{"formula": "the reaction CH3CCHC(CH3)O* → CH3CCHCCH3* + O* on Co/Si-terminated CoSi(100)", "xc": "r2SCAN+rVV10//rev-vdW-DF2", "remark": "not checked against measurements; the slab's lower magnetic state isn't used", "reaction energy with each species adsorbed separately [eV]": 0.00}
{"formula": "ZnTe", "sg": "F-43m", "case": "slip by 1/6[11-2] on (111), in the glide set", "xc": "r²SCAN", "remark": "not checked against measurements", "γ_usf with in-plane atomic positions held fixed and relaxation along the plane normal [mJ/m²]": 616, "fraction of the full slip at which the generalized stacking fault energy peaks, relaxed only along the normal": 0.5, "τ_max (relaxed only along the normal) [GPa]": 8.38, "GSFE at full slip (normal relaxation only) [mJ/m²]": 24.6}
{"formula": "C54 TiSi2", "case": "titanium-site gold", "xc": "r²SCAN", "remark": "not checked against measurements", "relaxation volume [Å3]": 3.9, "slope of the defect formation energy versus biaxial strain in the (001) plane (tensile positive) [meV/%]": -66, "strain derivative of the defect formation energy under uniaxial tension along [100] [meV/%]": 5}
{"formula": "S/Al(110) with 13.3 S atoms nm⁻² adsorbed on the originally clean surface", "case": "reaction H2S(g) → S(surface) + H2(g), surface area of 0.90 nm² per cell", "xc": "rev-vdW-DF2//r2SCAN+rVV10", "remark": "r2SCAN+rVV10 missed its lab check; a rebuilt layer, which a real surface needn't reach", "ΔEr averaged over coverage from 0 to this value [eV]": -1.83}